Simulation summary

* Si(001)-(2×1) surface covered with adsorbed hydrogen, band of the twist of SiH2 bonded to two Si (one mode per cell) at the reacting site before the step H* + H* → H2(g) (with one atom from each of two neighbouring top atoms that aren't dimerised (SiH-H and GeH-H); each site atom also has an outer H), cell area 2.4 nm²: rev-vdW-DF2 vibrational frequency in the harmonic approximation 580 cm⁻¹